AuPd$_2$CuSn$_2$ (space group P3m1), uniaxial strain ε = +0.5% along [1$\bar{1}$00] by PET-OMat-S (machine-learned potential) => V/N 18 A^3/atom
MoSi (space group P2$_1$3) by DFT (PBEsol) => V/N 14 A^3/atom
W$_5$Al$_2$C$_3$ (space group R$\bar{3}$m) by SevenNet-l3i5 (machine-learned potential) => V/N 13 A^3/atom
triiron boride (space group Pnma) by PET-OMat-S (machine-learned potential) => V/N 10 A^3/atom